Simulation summary

| formula | space group | case | theory | remark | result | measured |
|---|---|---|---|---|---|---|
| Sn4S4Te3Se | - | sheet | GGA-PBEsol | doubtful | work function 5.52 eV | - |
| hexagonal ordered Hf₀.₅Zr₀.₅N | P6̄m2, no. 187 | - | TPSS | - | density of states within about 0.4 eV of the Fermi level 0.251 states/eV per atom | - |
| rhombohedral As₂Se₃ (arsenic(III) selenide) | R3̄m, no. 166 | - | PBE+D3 | - | calculated band gap 0.32 eV | As2Se3 (amorphous): optical gap = 1.76 eV (298 K, Tauc gap) |
| orthorhombic Al₇GaP₂As₆ | Imm2, no. 44 | - | PET-OMAD-S (machine-learned potential) | - | volume 22.2 Å³/atom | - |
| Sn2BrI3 | P3m1 | neutral Sn vacancy (next to 6 I), 24-atom cell | optB88-vdW | doubtful: the moment doesn't fit the electron count, so bands are partly filled on this k-mesh | net spin moment of the cell 0.667 μB; largest spin moment on one atom 0.044 μB | - |
| FeSi (iron monosilicide) | - | slab cut parallel to the (101̄0) plane, ~7 Å thick, outermost Si replaced by Ge | GGA-PBE | - | net moment 0.57 μB/atom | - |
| TaTiSi2 | R-3m | neutral Si vacancy, 28-atom cell | GGA-PBEsol | - | density of states within about 0.4 eV of the Fermi level 0.484 states/eV per atom | - |
| cubic Mn₃Si (trimanganese silicide) | Fm3̄m, no. 225 | neutral Si antisite on the Mn site (next to 8 Mn), 32-atom supercell | GGA-PBE | doubtful | density of states within about 0.4 eV of the Fermi level 0.790 states/eV per atom; spin polarisation near the Fermi level 78.65 %; net spin moment of the cell 5.223 μB; largest spin moment on one atom 2.527 μB | - |
| orthorhombic ordered TiSi₀.₅Ge₀.₅ | Pmmm, no. 47 | neutral Ge vacancy defect, 32-atom supercell | GGA-PBE | - | density of states within about 0.4 eV of the Fermi level 0.696 states/eV per atom | - |
| tetragonal Li₃PSe₄ (lithium tetraselenophosphate) | I4̄2m, no. 121 | (100) face, d_slab = 14.9 Å | RPBE+D3 | - | electron affinity 3.89 eV | - |
| monoclinic SnSSe | Cm, no. 8 | nanosheet, layer count 2 | r²SCAN+D3(BJ) | doubtful | mean electron mass 0.34 m_e | - |
| hexagonal TiNbAlC (112̄0) | P6̄m2, no. 187 | d_slab = 7.7 Å | GGA-PBE | - | mean distance to the nearest neighbour 2.257 Å; distance between the film's outermost nuclei 6.120 Å; shortest distance between two atoms 2.034 Å | - |